DFT results

Hf0.5Zr0.5O2 (polar orthorhombic, No. 29) doped with Al on 6.25% of cation sites and H on 3.12% of anion sites, stress-free, one Hf15Zr15Al2O62H2 SQS, monodomain, 1 = long axis, 3 = polarization direction with fluorite as the nonpolar reference; DFT-LDA (remark: not checked against measurements); C44 85 GPa; C55 79 GPa; C66 118 GPa
Si-doped polar orthorhombic Hf0.75Zr0.25O2 (Pca2₁) with Si on 6.25% of cation sites, stress-free, one Hf23Zr7Si2O64 SQS, monodomain, 1 = long axis, 3 = polarization direction with fluorite as the nonpolar reference; DFT-LDA (remark: not checked against measurements); C44 82 GPa; C55 58 GPa; C66 104 GPa
Al-substituted polar orthorhombic Hf0.75Zr0.25O2 with Al on 6.25% of cation sites and 1.56% of the O sites vacant to compensate it, stress-free, one Hf23Zr7Al2O63 SQS, monodomain, 1 = long axis, 3 = polarization direction with fluorite as the nonpolar reference; r²SCAN+rVV10 (remark: not checked against measurements); C44 74 GPa; C55 61 GPa; C66 104 GPa
polar orthorhombic Pca21 phase of Hf0.5Zr0.5O2 with sulfur on 1.56% of the anion sites, stress-free, one Hf16Zr16O63S SQS, monodomain, 1 = long axis, 3 = polarization direction with fluorite as the nonpolar reference; r²SCAN (remark: not checked against measurements); C44 88 GPa; C55 87 GPa; C66 125 GPa
Ca-substituted polar orthorhombic Hf0.75Zr0.25O2 with Ca on 3.12% of cation sites and 1.56% of the O sites vacant to compensate it, stress-free, one Hf23Zr8CaO63 SQS, monodomain, 1 = long axis, 3 = polarization direction with fluorite as the nonpolar reference; r²SCAN+rVV10 (remark: not checked against measurements); C44 91 GPa; C55 88 GPa; C66 124 GPa
Si/Ce co-substituted Pca2₁ HfO2 (Si on 3.12% of cation sites, Ce on 3.12% of cation sites), stress-free, one Hf30SiCeO64 SQS, monodomain, 1 = long axis, 3 = polarization direction with fluorite as the nonpolar reference; r²SCAN (remark: not checked against measurements); C44 83 GPa; C55 73 GPa; C66 110 GPa
Ga/V co-substituted Pca2₁ ZrO2 (Ga on 9.38% of cation sites, V on 9.38% of cation sites), stress-free, one Zr26Ga3V3O64 SQS, monodomain, 1 = long axis, 3 = polarization direction with fluorite as the nonpolar reference; r²SCAN (remark: not checked against measurements; the polar phase is strongly distorted); C44 69 GPa; C55 30 GPa; C66 67 GPa
polar orthorhombic (Pca2_1) ZrO2, La on 6.25% of cation sites, Sc on 6.25% of cation sites, compensating O vacancies on 3.12% of O sites, stress-free, one Zr28La2Sc2O62 SQS, monodomain, 1 = long axis, 3 = polarization direction with fluorite as the nonpolar reference; r²SCAN (remark: not checked against measurements; a more distorted form of the stress-free polar phase is lower); C44 73 GPa; C55 61 GPa; C66 91 GPa
Ge/Ce co-substituted Pca2₁ Hf0.5Zr0.5O2 (Ge on 3.12% of cation sites, Ce on 3.12% of cation sites), stress-free, one Hf15Zr15GeCeO64 SQS, monodomain, 1 = long axis, 3 = polarization direction with fluorite as the nonpolar reference; r²SCAN (remark: not checked against measurements); C44 85 GPa; C55 77 GPa; C66 115 GPa
Sr/Nb co-substituted Pca2₁ HfO2 (Sr on 3.12% of cation sites, Nb on 6.25% of cation sites), stress-free, one Hf29Nb2SrO64 SQS, monodomain, 1 = long axis, 3 = polarization direction with fluorite as the nonpolar reference; HSE (remark: not checked against measurements); C44 94 GPa; C55 85 GPa; C66 128 GPa
Sn-doped polar orthorhombic ZrO2 (Pca2₁) with Sn on 6.25% of cation sites, (111)-oriented film, ε = 0% (biaxial), one Zr30Sn2O64 special quasirandom structure, monodomain, x1 along the long cell axis, x3 along P referenced to fluorite; DFT-LDA (remark: not checked against measurements); C44 87 GPa; C55 89 GPa; C66 128 GPa
Ba/Ta co-substituted Pca2₁ HfO2 (Ba on 3.12% of cation sites, Ta on 6.25% of cation sites), stress-free, one Hf29Ta2BaO64 SQS, monodomain, 1 = long axis, 3 = polarization direction with fluorite as the nonpolar reference; DFT-LDA (remark: not checked against measurements); C44 92 GPa; C55 96 GPa; C66 134 GPa